First-principles data

formula & symmetry & system & lab value & functional & remark & result \\
\hline
PtBiSb & R3 & Pb substituting for Sb (site 2 of 2), 1 in 8 & - & rev-vdW-DF2 & doubtful: it includes the strain energy of another functional's geometry & energy of substitution 0.6 eV \\
MgZnO2 & P4/mmm & - & Mg0.5Zn0.5O (alloy): band gap 4.5 eV (film) & PBE+D3 & - & computed E$_{gap}$ 1.4 eV \\
SnSi$_{2}$ & #119 & (100) face, 8.2 Å film, hydrogen-capped & - & r2SCAN & - & electron affinity χ 3.6 eV \\
RbKH$_{2}$ & #166 & neutral hydrogen self-interstitial, 28-atom cell, from the pure elements & - & PET-OMat-S (machine-learned potential) & - & E$_{form}$ 1.0 eV \\
In & Im-3m & (111) surface, 8.6 Å film & In (tetragonal, In type, I4/mmm): work function 4.08 eV & LDA & - & work function φ 4.2 eV \\
LiCoAs & P4/nmm & (001) surface, 6.1 Å film & - & PBE & - & work function φ 2.9 eV \\
NiSi$_{3}$P$_{4}$ & #42 & silicon-site thallium (site 2 of 2), under +0.75% of biaxial strain in the (110) plane, 1 in 12 & - & MACE-MPA-0 (machine-learned potential) & - & energy of substitution 1.4 eV \\
Sn$_{2}$GeSi & #115 & under +0.5% of biaxial strain in the (001) plane & - & PBE+D3 & - & computed gap between the highest occupied and lowest unoccupied levels 0.017 eV \\
HgZnS$_{2}$ & #156 & - & - & PBEsol & - & unit cell dimension a 3.944 angstrom; unit cell dimension c 6.571 angstrom \\
Zr$_{2}$Br$_{3}$Cl$_{5}$ & #1 & - & - & PET-MAD-S 1.6+D3(BJ) (machine-learned potential) & - & ΔH$_{f}$ -2.0 eV per atom \\
reidite (zirconium orthosilicate) & - & zirconium-site indium, 25% In & - & PBE & - & unit cell dimension a 4.779 angstrom; unit cell dimension c 10.77 angstrom; average distance from the dopant site to its 8 nearest neighbors 2.293 angstrom; ΔV/V (per-atom volumes) 1.736 % \\
Hf5NbCN5 & P3m1 & Ti substituting for Hf (site 4 of 5), 1 in 15 & - & PBE & - & energy of substitution 0.2 eV \\